{"formula": "Sr2P2O7", "sg": "C2/m", "case": "+2.25% shear strain between [001] and [010]", "xc": "DFT-r2SCAN", "lowest zone-center optical phonon frequency (negative if imaginary) [cm^-1]": 49.44, "direction-averaged optical dielectric constant": 2.568, "n_avg (long-wavelength limit, mean over directions)": 1.602}
{"formula": "A15 Mo3Si", "sg": "Pm-3n", "case": "on the lattice of Ti3Si", "xc": "SevenNet-0 (machine-learned potential)", "lowest zone-center optical phonon frequency (negative if imaginary) [cm^-1]": 126.6}
{"formula": "Hg₄SSe₃", "sg": "Cm, No. 8", "xc": "MACE-MPA-0 (machine-learned potential)", "lowest zone-center optical phonon frequency (negative if imaginary) [cm^-1]": 19.26}
{"formula": "Si7C", "sg": "Amm2", "xc": "MACE-MPA-0 (machine-learned potential)", "lowest zone-center optical phonon frequency (negative if imaginary) [cm^-1]": 103.7}
{"formula": "BaB₂HfO₆", "sg": "R3̄, No. 148", "xc": "DFT-HSE06", "lowest zone-center optical phonon frequency (negative if imaginary) [cm^-1]": 82.67}
{"formula": "intermetallic Zr₂CoIr₃In₂", "sg": "C222, No. 21", "case": "(010)-plane biaxial strain: +1%", "xc": "DFT-PBEsol", "lowest zone-center optical phonon frequency (negative if imaginary) [cm^-1]": 37.25}
{"formula": "ScGeSbS4", "sg": "R3m", "xc": "rVV10", "lowest zone-center optical phonon frequency (negative if imaginary) [cm^-1]": 40.40}
{"formula": "intermetallic TiRhPdAg", "sg": "Pmmm, No. 47", "xc": "DFT-r2SCAN", "lowest zone-center optical phonon frequency (negative if imaginary) [cm^-1]": 81.79}
{"formula": "CuPbSeTe", "sg": "Pmn2₁, No. 31", "xc": "rVV10", "lowest zone-center optical phonon frequency (negative if imaginary) [cm^-1]": 19.43}
{"formula": "AuAsS₂", "sg": "Pm, No. 6", "case": "lattice parameters set to AuPS₂ values", "xc": "rev-vdW-DF2", "lowest zone-center optical phonon frequency (negative if imaginary) [cm^-1]": 60.32}
{"formula": "calcium titanium oxide (CaTi₂O₅)", "sg": "Pmmn, No. 59", "xc": "DFT-r2SCAN", "lowest zone-center optical phonon frequency (negative if imaginary) [cm^-1]": 81.59, "lattice thermal conductivity at 300 K, averaged over x, y and z [W/mK]": 5.956, "κ_l,avg (300 K, no isotope scattering) [W/mK]": 5.996}
{"formula": "CuPS3", "sg": "P42/mnm", "case": "+2.4% uniaxial strain along [001]", "xc": "r2SCAN+D4", "lowest zone-center optical phonon frequency (negative if imaginary) [cm^-1]": 43.32, "direction-averaged optical dielectric constant": 6.780, "n_avg (long-wavelength limit, mean over directions)": 2.604}